We ran r2SCAN ΔSCF on r2SCAN+rVV10 geometries on an O atom (in Cl3MoO; bonded to Mo) of reacted MoOCl4 (split into Cl3MoO (on O) and Cl (on Si)) on F-terminated amorphous SiO2 (4.1 F nm⁻²) (surface coverage 0.69 nm⁻²) (remark: its lab check passed, but had no case like this; one small patch, and a learned potential made the glass; the surface is metastable, as it has a lower form; other products may be lower) and found that its O 1s BE (vs. E_vac of the adsorbate-free surface, one-point calibration to experiment) is 538.42 eV, its O 1s binding energy shift relative to the substrate peak is -0.38 eV, its ΔBE_initial(O 1s) vs. substrate peak is 1.38 eV and its O 1s final-state shift vs. the substrate line is -1.76 eV.
We ran HSE06 ΔSCF on r2SCAN+rVV10 geometries on an O atom (bonded to C, and to 2 Hf of the surface) of intact adsorbed MeCHO on amorphous HfO2 surface at a coverage of 6.7 OH per nm² (surface coverage 0.84 nm⁻²) (remark: its lab check passed, but had no case like this; one small patch, and a learned potential made the glass; a bond of the surface opens) and found that its O 1s BE (vs. E_vac of the adsorbate-free surface, one-point calibration to experiment) is 535.93 eV and its O 1s binding energy shift relative to the substrate peak is 1.58 eV.
We ran PBEsol ΔSCF on r2SCAN+rVV10 geometries on an O atom (bonded to H and C, and to 2 Mo of the surface) of intact adsorbed EtOH on Mo(110) surface with a 1/2 ML (2×1) oxygen overlayer in threefold sites (surface coverage 0.89 nm⁻²) and found that its oxygen 1s electron binding energy below the Fermi level after calibration against a single experimental peak is 533.88 eV.
We ran HSE06 ΔSCF on r2SCAN+rVV10 geometries on a surface O atom (bonded to H and Al, and to Hf of the adsorbate; donating an H bond to Cl; 0.6 Å below the adsorbate-free surface's top heavy atom) beside intact adsorbed HfCp2Cl2 on amorphous Al2O3 surface at a coverage of 7.2 OH per nm² (surface coverage 0.90 nm⁻²) (remark: its lab check passed, but had no case like this; one small patch, and a learned potential made the glass; the surface is metastable, as it has a lower form) and found that its O 1s BE (vs. E_vac of the adsorbate-free surface, one-point calibration to experiment) is 536.73 eV and its O 1s binding energy shift relative to the substrate peak is 0.74 eV.
We ran LAK ΔSCF on r2SCAN geometries on an O atom (bonded to 1 Ti at 1.98 Å and 2 Hf at 2.05 to 2.20 Å; 2.0 Å into the monoclinic HfO2(010) from the electrode's outer plane) in a stack of m-phase HfO2(010) film between TiN(001) contacts with 3.7 added oxygen atoms per square nanometer (remark: atoms' shifts narrowly missed their lab check; one small model of the interface; the oxide's binding energies are probably too high) and found that its O 1s CEBE (zero at E_F, scale calibrated to one measured line) is 530.44 eV.
When a surface O atom (bonded to 3 Ga; 4.1 Å below the adsorbate-free surface's top heavy atom) beside intact adsorbed AlCl3 on amorphous InGaZnO4 surface at a coverage of 6.9 OH per nm² (surface coverage 0.86 nm⁻²) is calculated with r2SCAN ΔSCF on r2SCAN+rVV10 geometries (remark: its lab check passed, but had no case like this; one small patch, and a learned potential made the glass; the surface is metastable, as it has a lower form; a bond of the surface opens), the O 1s BE (vs. E_vac of the adsorbate-free surface, one-point calibration to experiment) is 535.63 eV, the O 1s binding energy shift relative to the substrate peak is 1.08 eV, the ΔBE_initial(O 1s) vs. substrate peak is 0.93 eV and the O 1s final-state shift vs. the substrate line is 0.15 eV.
When a surface O atom (bonded to H and 3 Zr; 1.0 Å below the adsorbate-free surface's top heavy atom) beside reacted NF3 (split into NO (with O from the slab, with no bond to the surface) and 3 × F (on Zr)) on hydroxylated m-ZrO2(-111) slab with 4.5 bridge-bonded OH per nm² of surface (surface coverage 0.75 nm⁻²) is calculated with HSE06 ΔSCF on r2SCAN+rVV10 geometries (remark: its lab check passed, but had no case like this; other products may be lower), the O 1s BE (vs. E_vac of the adsorbate-free surface, one-point calibration to experiment) is 536.38 eV and the O 1s binding energy shift relative to the substrate peak is 1.75 eV.
We ran HSE06 ΔSCF on r2SCAN+rVV10 geometries on an O atom (in O2; bonded to O, and to Si of the surface) of reacted O3 (split into O (on Si) and O2 (on N and Si)) on bare (0001)-oriented β-Si3N4 surface (surface coverage 0.67 nm⁻²) (remark: its lab check passed, but had no case like this; the surface is metastable, as it has a lower form; other products may be lower; less sure, as electrons probably drifted into a level that the hole pulls down) and found that its O 1s BE (vs. E_vac of the adsorbate-free surface, one-point calibration to experiment) is 536.55 eV.
When an O atom (in O2; bonded to O, and to Ir of the surface) of reacted O3 (split into O2 (on Ir) and O (on Ir)) on Ir(111)-(2×2)-O (θ = 1/4, fcc sites) (surface coverage 0.98 nm⁻²) is calculated with RPBE ΔSCF on r2SCAN+rVV10 geometries (remark: other products may be lower), the oxygen 1s electron binding energy below the Fermi level after calibration against a single experimental peak is 530.72 eV.
We ran HSE06 ΔSCF on r2SCAN+rVV10 geometries on a surface O atom (bonded to 2 Zn, and to Mo of the adsorbate; 1.7 Å below the adsorbate-free surface's top heavy atom) beside reacted MoO2Cl2 (split into ClMoO2 (on F, O and Zn) and Cl (on Zn)) on fluorinated wurtzite ZnO(10-10), with 11.9 F per nm² (coverage 0.75 per nm²) (remark: its lab check passed, but had no case like this; the surface is metastable, as it has a lower form; other products may be lower) and found that its O 1s BE (vs. E_vac of the adsorbate-free surface, one-point calibration to experiment) is 538.12 eV and its O 1s binding energy shift relative to the substrate peak is 0.88 eV.
When an O atom (in O3Ru; bonded to Ru, and to 2 Si of the surface; one of 2 alike) of reacted RuO4 (split into O2Ru (on Si) and 2 × O (on Si)) on Si(100)-(2×1), with one OH and one H on each dimer, and every OH on the same side of the row (coverage 0.85 per nm²) is calculated with PBEsol ΔSCF on r2SCAN+rVV10 geometries (remark: its lab check passed, but had no case like this; other products may be lower), the O 1s BE (vs. E_vac of the adsorbate-free surface, one-point calibration to experiment) is 536.06 eV.
We ran PBEsol ΔSCF on r2SCAN+rVV10 geometries on an O atom (bonded to Ru) of intact adsorbed RuO4 on adsorbate-free Cu(111) (surface coverage 1.14 nm⁻²) (remark: its lab check passed, but had no case like this; a charge-transfer final state, so the main line may lie higher) and found that its oxygen 1s electron binding energy below the Fermi level after calibration against a single experimental peak is 529.83 eV.